{"compound": "interstitial oxygen just below the Al/Ru-terminated (110) surface of RuAl", "system": "the most weakly bound atom of an adsorbed layer of 10.5 O atoms/nm² (8 per cell), with the others left on the surface, most stable site 2.15 to 4.3 Å deep", "method": "BEEF-vdW on rescaled rev-vdW-DF2 geometries", "remark": "the same calculation in rev-vdW-DF2 missed its lab check on pure metals", "energy relative to O on the surface [eV]": 1.76}
{"compound": "subsurface interstitial O under the Si-terminated PtSi(011) surface", "system": "axes b < a < c, the most weakly bound atom of an adsorbed layer of 5.1 O atoms/nm² (4 per cell), with the others left on the surface, most stable site up to 2.37 Å deep", "method": "rev-vdW-DF2", "remark": "this method missed its lab check on pure metals; the layer reconstructs the surface, and other reconstructions may be lower; a whole plane shifted sideways, so it may depend on the slab's size; metastable, as a structure with a displaced host atom lies over 1 eV lower", "energy relative to O on the surface [eV]": 2.82}
{"compound": "oxygen interstitial in the subsurface region of NiAl(100) (Al-terminated)", "system": "1.5 O atoms/nm², most stable site 2.15 to 4.3 Å deep", "method": "RPBE on rescaled rev-vdW-DF2 geometries", "remark": "the same calculation in rev-vdW-DF2 missed its lab check on pure metals", "energy relative to O on the surface [eV]": 3.25}